Cd3Al2GaAs3Se3 [Cm] was studied in hybrid DFT (HSE06), where its calculated band gap equals 1.69 eV.